formula, system, functional, remark, result
Pca2_1 Hf0.5Zr0.5O2 (111) slab in vacuum (5 cation layers), "polar axis c, Hf and Zr in alternate planes, with 1 × (O²⁻ added on the positive face and O²⁻ taken off on the negative face) per 45 Å² cell", r2SCAN+rVV10, not checked against measurements; includes the effect of the field from its faces' net charge; it may have no barrier to the lower form; only metastable, slab energy in excess of the bulk crystal divided by the total area of both surfaces 1.889 J/m2; excess energy over the monoclinic bulk crystal (space group P21/c) 573.9 meV per cation; ΔE per added surface charge pair vs. the bare slab (ΔE < 0 is favorable) 1.286 eV; energy relative to the most stable structure found for this film 66 meV per cation
Pca2_1 ZrO2 (001) slab in vacuum (6 cation layers), "polar c axis, 1 O replaced by 2 Cl apiece on each surface per 27 Å² cell, faces labeled by the as-cut polarization", HSE06 on r2SCAN+rVV10 geometries, "not checked against measurements; the film left that phase as it relaxed, and what it became depends on the search", "surface excess energy per unit area, averaged over the top and bottom surfaces and referenced to the crystal and free HCl and H2O at 0 K 0.945 J/m2; ΔE vs. bulk m-phase (P21/c) and free HCl and H2O at 0 K 325.0 meV per cation; vacuum-level shift on going from the negatively to the positively polarised face -0.01 eV"
Pca2_1 HfO2 (111) slab in vacuum (5 cation layers), "polar axis: c, adsorbed H2O: 6 per face, cell area: 45 Å²", one-shot HSE06 on r2SCAN+rVV10 orbitals and geometries, not checked against measurements; includes the effect of the field from its faces' net charge, "slab energy in excess of the bulk crystal and free H2O at 0 K, divided by the total area of both surfaces -0.421 J/m2; formation energy relative to monoclinic P21/c bulk and gas-phase H2O at 0 K -46.1 meV per cation"
free-standing (10-11) film of 2 cation layers cut from hexagonal (P-3m1) La2O3, "orientation given in the axes of a 3.9 × 3.9 × 6.1 Å cell, both faces clean", PBEsol on r2SCAN+rVV10 geometries, "not checked against measurements; the film left that phase as it relaxed, and what it became depends on the search", slab energy in excess of the bulk crystal divided by the total area of both surfaces 0.690 J/m2; energy relative to the bulk hexagonal (P-3m1) phase 588.8 meV per cation; unsigned vacuum potential jump ΔV_vac between opposite faces 0.00 eV